DFT results

Calculations on WC-type ZrSe in P-6m2 with PET-OMAD-S (machine-learned potential) yield a volume of 19.4 Å3/atom.

Calculations on Fr₂KIBr₂ in C2/m with r2SCAN yield an avg. distance from I to its 6 NNs of 3.703 Å and an avg. distance from Br to its 6 NNs of 3.665 Å.

Calculations on B₂NP in P-4m2 (under uniaxial strain of -1% in the [001] direction) with PBEsol yield a volume of 8.6 Å3/atom.

Calculations on Ti₆RuAlC₄ in P-6m2 with r2SCAN yield a computed VBM–CBM gap of 0.00 eV.

Calculations on NiAsTe in P3m1 with LDA yield a volume of 18.6 Å3/atom.

Calculations on Y₂Ir₂Cu in Immm with HSE06 yield a heat of formation of -0.74 eV atom⁻¹.

Calculations on V4Rh4Zn3In in I4mm with PBEsol yield a heat of formation of -0.31 eV atom⁻¹.

With PBEsol, we obtain for AlGa3P2Sb2 in C2 a volume of 24.0 Å3/atom.

Calculations on YLF in P4/mmm with TPSS (remark: doubtful) yield an electron band mass of 2.08 m_0.

Calculations on Sc₄PSe₃ in Pm-3m (-2% biaxial strain parallel to (111)) with r2SCAN yield a strain energy of 7.673 meV per atom and an average in-plane stress (tensile positive) of -3.140 GPa.

With r2SCAN, we obtain for LaCeIr₂Ga₆ in Amm2 (+2% biaxial strain in (001), no Poisson relaxation) an average nearest-neighbor distance of 2.614 Å, a shortest La–neighbor distance in the first coordination shell of 3.242 Å and a longest La bond length in the first coordination shell of 3.457 Å.

With DD-r2SCANH, we obtain for ordered Mg₀.₅Cd₀.₅Pb₂SSe₂ in Cm a computed VBM–CBM gap of 1.92 eV.